{"compound": "hydroxylated α-Al2O3(0001) surface with 15.3 nm⁻² of bridging OH", "system": "reaction O-H* + O-AlH2(NEtMe2)* → (O)2AlH(NEtMe2)* + H2 (later ligand exchange; following O-H* + AlH3(NEtMe2) → O-AlH2(NEtMe2)* + H2; the grafted Al is bonded to one O and one OH of the surface), calculated in a cell of 1.37 square nanometers", "method": "HSE06-D3(BJ)//r2SCAN+rVV10", "remark": "not checked against measurements; the product probably has a lower form", "reaction energy (to the separated products) [eV]": -0.22, "reaction energy (to the adsorbed products, before desorption) [eV]": -0.33, "desorption energy of the gaseous product [eV]": 0.11}